{"compound": "Na₃BrI₂", "space_group": "Immm", "system": "neutral sodium vacancy (site 2 of 2), 30-atom cell, μ_i = μ_i(pure element)", "method": "PET-OMat-S (machine-learned potential)", "E_f [eV]": 2.61}
{"compound": "SrPd₂In", "space_group": "P6₃/mmc", "system": "neutral argon in an interstitial position, 32-atom cell, μ_i = μ_i(pure element)", "method": "DFT-HSE06", "remark": "doubtful: it includes the strain energy of another functional's geometry", "E_f [eV]": 2.57}
{"compound": "V₄Mo₅", "space_group": "C2/m", "system": "neutral vanadium vacancy (site 1 of 2), V-rich case, periodic cell with 36 atoms", "method": "r²SCAN+rVV10", "E_f [eV]": 3.93}
{"compound": "AuZn", "space_group": "P2₁3", "system": "neutral hydrogen in an interstitial position, Zn-rich case, periodic cell with 32 atoms", "method": "DFT-HSE06", "remark": "doubtful: it includes the strain energy of another functional's geometry", "E_f [eV]": 0.94}
{"compound": "YCo2P2", "space_group": "P-3m1", "system": "neutral Co vacancy, 30-atom cell, from the pure elements", "method": "DFT-r2SCAN", "E_f [eV]": 1.45}
{"compound": "K₂CuP", "space_group": "Cmcm", "system": "neutral phosphorus antisite on the copper site, 32-atom cell, μ_i = μ_i(pure element)", "method": "DFT-HSE06", "remark": "doubtful: it includes the strain energy of another functional's geometry", "E_f [eV]": 0.81}
{"compound": "Ba₄BiI₅", "space_group": "Immm", "system": "neutral iodine vacancy (4-fold site), 30-atom cell, μ_i = μ_i(pure element)", "method": "DFT-r2SCAN", "E_f [eV]": 3.94}
{"compound": "ZrNiCuZn", "space_group": "F4̄3m", "system": "neutral copper vacancy, 32-atom cell, μ_i = μ_i(pure element)", "method": "MACE-MPA-0 (machine-learned potential)", "E_f [eV]": 0.11}